When YIn8Ga16Al7O48 [C2] is calculated with r2SCANh, the computed band-gap energy is 3.65 eV.

We ran hybrid DFT (HSE06) on MgAlO(PO4) [Pnnm] and found that its computed band-gap energy is 6.11 eV.

We ran hybrid DFT (HSE06) on InGaAl2O6 [C2/c] and found that its computed band-gap energy is 3.54 eV.

We ran hybrid DFT (HSE06) on Ag18FeN6Se5O18 [P3] and found that its computed band-gap energy is 1.58 eV.